Y2HfO5 (Cmcm), electrons
functional: r2SCAN + spin-orbit coupling
Seebeck coefficient at 600 K (doping 1e+18 per cm³): -502 μV/K
Seebeck coefficient at 600 K (doping 1e+19 per cm³): -307 μV/K
Seebeck coefficient at 600 K (doping 1e+20 per cm³): -132 μV/K